Calculations on an O atom (neighbours Ga at 1.88 Å (which has 4 O), Ga at 1.92 Å (3 O), Zn at 1.98 Å (4 O), Zn at 2.19 Å (4 O); 2.12 Å from the defect) at an O vacancy (charge 0; the missing O was bonded to 1 In, 1 Ga and 1 Zn; nearest metals Ga at 1.5 Å, Zn at 1.8 Å, In at 1.8 Å, In at 3.4 Å and Zn at 3.4 Å) in amorphous InGaZnO₄ generated with a cooling rate of 3 K/ps with r²SCAN (remark: such values missed their lab check; a learned potential made the glass) yield a C_Q(¹⁷O) of 2.96 MHz and an EFG asymmetry parameter η of 0.38.